formula & case & functional & remark & result \\
\hline
amorphous 4:2:3 indium-gallium-zinc oxide & O atom (bonded to 3 In at 2.03 to 2.10 Å), defect-free quenched configuration #4 & r²SCAN & such values missed their lab check; a learned potential made the glass & ¹⁷O quadrupolar coupling constant C_Q 5.25 MHz; electric field gradient asymmetry parameter 0.28 \\
amorphous InGaZnO4 of low density (5.53 g/cm³) & O atom (bonded to 2 In and 1 Zn; 2.80 Å from the defect) at interstitial H (charge -1; as a hydroxyl; nearest metals Ga at 2.2 Å, Zn at 2.4 Å, In at 2.7 Å, Ga at 2.8 Å and Zn at 2.9 Å) & HSE06 on r2SCAN geometries & such values missed their lab check; a learned potential made the glass; metals trap two of the electrons, and in HSE06 such forms are almost never as stable as charge +1; includes a lasting rearrangement of the glass & ¹⁷O quadrupolar coupling constant C_Q 4.73 MHz \\
amorphous InGaO_x (In/Ga = 1/2) & O atom (bonded to 1 In and 2 Ga; 3.44 Å from the defect) at interstitial H (charge -1; as a hydroxyl; nearest metals Ga at 2.4 Å, In at 2.5 Å, In at 2.8 Å, Ga at 2.9 Å and Ga at 3.0 Å) & HSE06 on r2SCAN geometries & such values missed their lab check; a learned potential made the glass; it may ionize in a larger cell; metals trap two of the electrons, and in HSE06 such forms are almost never as stable as charge +1 & ¹⁷O quadrupolar coupling constant C_Q 5.14 MHz \\
amorphous InGaO_x (In/Ga = 3/1) & O atom (bonded to 3 In and 1 Ga; 2.38 Å from the defect) at an O vacancy holding two H (charge +2; as one H on metal and a hydroxyl; the missing O was bonded to 1 In and 2 Ga; nearest metals Ga at 1.7 Å, Ga at 2.2 Å, In at 2.4 Å, In at 3.2 Å and Ga at 3.4 Å) & LAK on r2SCAN geometries & such values missed their lab check; a learned potential made the glass; includes a lasting rearrangement of the glass & ¹⁷O quadrupolar coupling constant C_Q -2.80 MHz \\
amorphous 1:3:2 indium-gallium-zinc oxide & O atom (bonded to 1 In and 3 Zn at 1.92 to 2.20 Å), defect-free quenched configuration #1 & r²SCAN & such values missed their lab check; a learned potential made the glass & ¹⁷O quadrupolar coupling constant C_Q 2.19 MHz; electric field gradient asymmetry parameter 0.58 \\
amorphous In-Ga-Zn oxide (In:Ga:Zn = 1:1:2) & O atom (bonded to 1 Ga and 2 Zn at 1.83 to 1.95 Å), defect-free, quenched sample 1 & r²SCAN & such values missed their lab check; a learned potential made the glass; the sign means little, as η is near 1 & ¹⁷O quadrupolar coupling constant C_Q -2.43 MHz; electric field gradient asymmetry parameter 0.90 \\
amorphous Ga-Zn oxide (Ga:Zn = 5:1) & O atom (bonded to 3 Ga; 3.15 Å from the defect) at an O vacancy (charge 0; the missing O was bonded to 3 Ga; nearest metals Ga at 1.4 Å, Ga at 1.5 Å, Ga at 2.1 Å, Ga at 3.2 Å and Ga at 3.3 Å) & LAK on r2SCAN geometries & such values missed their lab check; a learned potential made the glass & ¹⁷O quadrupolar coupling constant C_Q 4.45 MHz \\
amorphous InGaO_x (In/Ga = 1/1) & O atom (bonded to 2 In and 1 Ga at 1.89 to 2.14 Å), defect-free quenched configuration #4 & r²SCAN & such values missed their lab check; a learned potential made the glass & ¹⁷O quadrupolar coupling constant C_Q 4.79 MHz; electric field gradient asymmetry parameter 0.81 \\